Crystal, Case, Method, Remark, Segregation energy from an interstitial site in bulk WSi2 (negative if bound) (most stable site) [eV]
N interstitial in the (211) twin boundary of WSi2 with the C11b structure, one solute atom per 0.85 nm², r²SCAN, not checked against measurements, -2.32